DFT results

r²SCAN gives Gd2Zr2O5Se2 in I4/mmm a size of the Zr NMR quadrupolar coupling CQ of 21.7 MHz, a maximum zirconium nuclear quadrupole resonance (NQR) frequency of 6.50 MHz, an electric field gradient Vzz at Se of 0.24 ×10²¹ V/m² and an EFG asymmetry parameter η at the Se site of 0.05.
r2SCAN+rVV10 predicts that C21H15N3O in P-1 has an atomic volume of 9.3 Å³ per atom.
r2SCAN+rVV10 gives TlPrP2S7 in P21/c a P–S nearest-neighbor distance of 2.00 angstrom, a Pr–S nearest-neighbor distance of 2.91 angstrom and a Tl–S nearest-neighbor distance of 3.21 angstrom.
r²SCAN gives ScPt5As in P4/mmm a Pt–As nearest-neighbor distance of 2.53 angstrom, a minimum Pt–Pt interatomic distance of 2.82 angstrom and a Sc–Pt nearest-neighbor distance of 2.82 angstrom.
r2SCAN+U predicts that Sr3MnSnO7 in I4mm has a density of 5.75 g/cm^3.
r²SCAN predicts that HfTi2NiPd3As4 in Pm has an average Hf Bader charge of 1.79 e, an average Ti Bader charge of 1.45 e, an average Ni Bader charge of -0.13 e, an average Pd Bader charge of -0.44 e and an average As Bader charge of -0.81 e.
r²SCAN predicts that TmRuGa3 in Pm-3m has an Im ε_inter at ħω = 3 eV of 14 and an Im ε_inter at ħω = 5 eV of 11.
HSE predicts that Mg2Ta2VO8 in C2/c has a theoretical direct gap Eg^dir of 2.60 eV and a theoretical Eg^SOC of 2.53 eV.
r²SCAN predicts that Ru4RhAl5 in P4/mmm has a density of states at the Fermi energy of 0.64 per eV per atom.
r²SCAN predicts that Gd3Ni2Rh2Si4 in Immm has a ρ × λ (worst axis) of 28.4 ×10⁻¹⁶ Ω m².
r²SCAN predicts that YRhCu4 in F-43m has a L* of 82, an a* value of -8, a CIELAB b* of 4 and a C* value in CIELAB color space of 9.
r²SCAN predicts that La4AgZn in P4/mmm has a shear modulus μ of 21.4 GPa, a tensile modulus of 53.7 GPa, a Poisson coefficient of 0.25, a density of 6.52 g/cm^3, an inverse volume compressibility of 36.2 GPa and an AU of 0.43.